Computed values

When HCl* + * → Cl* + H* on Mo(110), with * a surface site is calculated with harmonic transition-state theory on RPBE//rev-vdW-DF2 (remark: probably too high; no saddle, as the path falls straight to the products), the base-10 logarithm of the forward reaction rate constant in s⁻¹ at 200 °C is 12.9, the base-10 logarithm of the forward reaction rate constant in s⁻¹ at 300 °C is 13.0, the base-10 logarithm of the forward reaction rate constant in s⁻¹ at 400 °C is 13.1, the log10 of the reverse rate constant in s⁻¹ at 300 °C, per site at unit coverages is -5.2 and the log10 of the reactive sticking coefficient at 300 °C is -1.8. We ran harmonic transition-state theory on r²SCAN+rVV10//rev-vdW-DF2 on the reaction Ru(cyclo[C(CHCH3)CHCHCHCH])* → Ru* + cyclo[C(CHCH3)CHCHCHCH]* on Ru(0001) (remark: the same calculation in rev-vdW-DF2 missed its lab check on barriers; the barrier may be too low, as DFT didn't follow the whole path) and found that its base-10 logarithm of the forward reaction rate constant in s⁻¹ at 200 °C is 8.0, its base-10 logarithm of the forward reaction rate constant in s⁻¹ at 300 °C is 8.9, its base-10 logarithm of the forward reaction rate constant in s⁻¹ at 400 °C is 9.5 and its log10 of the reverse rate constant in s⁻¹ at 300 °C, per site at unit coverages is 4.6. When SiF2* dissociation to SiF* + F* at the (111) surface of iridium is calculated with harmonic transition-state theory on r²SCAN+rVV10//rev-vdW-DF2 (remark: the same calculation in rev-vdW-DF2 missed its lab check on barriers), the base-10 logarithm of the forward reaction rate constant in s⁻¹ at 200 °C is -1.2, the base-10 logarithm of the forward reaction rate constant in s⁻¹ at 300 °C is 1.2, the base-10 logarithm of the forward reaction rate constant in s⁻¹ at 400 °C is 2.9, the log10 of the reverse rate constant in s⁻¹ at 300 °C, per site at unit coverages is 11.3 and the log10 of the reactive sticking coefficient at 300 °C is 0.0. We ran harmonic transition-state theory on r²SCAN+rVV10//rev-vdW-DF2 on the reaction CHCHO* → HCO* + CH* on Rh(211) (remark: the same calculation in rev-vdW-DF2 missed its lab check on barriers; the slab's lower magnetic state isn't used) and found that its base-10 logarithm of the forward reaction rate constant in s⁻¹ at 200 °C is 4.8, its base-10 logarithm of the forward reaction rate constant in s⁻¹ at 300 °C is 6.2, its base-10 logarithm of the forward reaction rate constant in s⁻¹ at 400 °C is 7.2 and its log10 of the reverse rate constant in s⁻¹ at 300 °C, per site at unit coverages is -0.8. When the dissociation step MoO(HCl)(NH)Cl(ad) → MoO(NH)Cl(ad) + HCl(ad) on β-Mo2N(001) with mixed Mo/N termination is calculated with harmonic transition-state theory on rev-vdW-DF2 (remark: this method missed its lab check on barriers), the base-10 logarithm of the forward reaction rate constant in s⁻¹ at 200 °C is 11.1, the base-10 logarithm of the forward reaction rate constant in s⁻¹ at 300 °C is 11.5, the base-10 logarithm of the forward reaction rate constant in s⁻¹ at 400 °C is 11.7 and the log10 of the reverse rate constant in s⁻¹ at 300 °C, per site at unit coverages is 10.3. When the splitting of surface-bound SiHOCH(CH2N(CH3)2)(CH3) into surface-bound SiOCH(CH2N(CH3)2)(CH3) and one H adatom on the NiSi2(111) slab terminated by silicon is calculated with harmonic transition-state theory on RPBE//rev-vdW-DF2, the base-10 logarithm of the forward reaction rate constant in s⁻¹ at 200 °C is 11.1, the base-10 logarithm of the forward reaction rate constant in s⁻¹ at 300 °C is 11.5, the base-10 logarithm of the forward reaction rate constant in s⁻¹ at 400 °C is 11.7 and the log10 of the reverse rate constant in s⁻¹ at 300 °C, per site at unit coverages is 11.0. We ran harmonic transition-state theory on r²SCAN+rVV10//rev-vdW-DF2 on SiCl3F(ads) → SiCl3(ads) + F(ads) on NiSi(111) with mixed Ni/Si termination (remark: the same calculation in rev-vdW-DF2 missed its lab check on barriers; the path may rise further; only an estimate, as no saddle converged) and found that its base-10 logarithm of the forward reaction rate constant in s⁻¹ at 200 °C is 0.7, its base-10 logarithm of the forward reaction rate constant in s⁻¹ at 300 °C is 2.7, its base-10 logarithm of the forward reaction rate constant in s⁻¹ at 400 °C is 4.1, its log10 of the reverse rate constant in s⁻¹ at 300 °C, per site at unit coverages is -9.3 and its log10 of the reactive sticking coefficient at 300 °C is -10.1. When the reaction Mo(N(CH3)2)4* + H* → Mo(N(CH3)2)3* + HN(CH3)2* on Si-terminated Mo3Si(110) is calculated with harmonic transition-state theory on rev-vdW-DF2 (remark: this method missed its lab check on barriers; an adsorbed state has a lower form, perhaps behind a barrier; the program warned about an electronic state; only an estimate, as no saddle converged), the 200 °C forward rate constant per site at unit coverages, log10(k/s⁻¹) is 2.8, the 300 °C forward rate constant per site at unit coverages, log10(k/s⁻¹) is 4.8 and the 400 °C forward rate constant per site at unit coverages, log10(k/s⁻¹) is 6.1.